First-principles data

film of La<sub>2</sub>Zr<sub>2</sub>O<sub>7</sub>(110) on Mo(110)
functional: r2SCAN+rVV10
remark: this method missed its lab check
zero-frequency relative permittivity of the film in the normal direction: 28.2

film of SrHfO<sub>3</sub>(001) on Ta(110)
functional: r2SCAN+rVV10
remark: this method missed its lab check
zero-frequency relative permittivity of the film in the normal direction: 26.0

I-42m Zr3GeO8(001) on Im-3m W(100)
functional: r2SCAN+rVV10
remark: this method missed its lab check
zero-frequency relative permittivity of the film in the normal direction: 15.7

film of triclinic HfZrO<sub>4</sub>(001) on Mo(100)
functional: r2SCAN+rVV10
remark: this method missed its lab check
zero-frequency relative permittivity of the film in the normal direction: 15.4

Pm-3m LaAlO3(110) on Fm-3m HfN(100)
functional: r2SCAN+rVV10
remark: carriers leaked into the film; this method missed its lab check
zero-frequency relative permittivity of the film in the normal direction: 29.7

R-3c Ga2O3(0001) on P63/mmc Co(0001)
functional: r2SCAN+rVV10
remark: this method missed its lab check
zero-frequency relative permittivity of the film in the normal direction: 17.8

film of CaF<sub>2</sub>(111) on Fe(111)
functional: r2SCAN+rVV10
remark: this method missed its lab check
zero-frequency relative permittivity of the film in the normal direction: 6.91

film of cubic LaAlO<sub>3</sub>(110) (distorted by relaxation) on Pd(110)
functional: r2SCAN+rVV10
remark: this method missed its lab check
zero-frequency relative permittivity of the film in the normal direction: 29.7

film of HfSiO<sub>4</sub>(101) on Ir(100)
functional: r2SCAN+rVV10
remark: this method missed its lab check
zero-frequency relative permittivity of the film in the normal direction: 11.5

film of YOF(01-12) on Ag(111)
functional: r2SCAN+rVV10
remark: this method missed its lab check
zero-frequency relative permittivity of the film in the normal direction: 12.0

film of LaLuO<sub>3</sub>(100) on FeCo(110)
functional: r2SCAN+rVV10
remark: this method missed its lab check
zero-frequency relative permittivity of the film in the normal direction: 25.5

film of orthorhombic SrZrO<sub>3</sub>(001) on FeCo(110)
functional: r2SCAN+rVV10
remark: it rests on a soft mode; this method missed its lab check
zero-frequency relative permittivity of the film in the normal direction: 31.9

film of MgO(100) on RuAl(100)
functional: r2SCAN+rVV10
remark: this method missed its lab check
zero-frequency relative permittivity of the film in the normal direction: 9.85

film of HfSiO<sub>4</sub>(101) on Ta(110)
functional: r2SCAN+rVV10
remark: this method missed its lab check
zero-frequency relative permittivity of the film in the normal direction: 11.6

film of cubic LaAlO<sub>3</sub>(110) on WSi<sub>2</sub>(001), which rearranged
functional: r2SCAN+rVV10
remark: this method missed its lab check
zero-frequency relative permittivity of the film in the normal direction: 29.6

film of CaF<sub>2</sub>(111) on WSi<sub>2</sub>(110)
functional: r2SCAN+rVV10
remark: this method missed its lab check
zero-frequency relative permittivity of the film in the normal direction: 6.92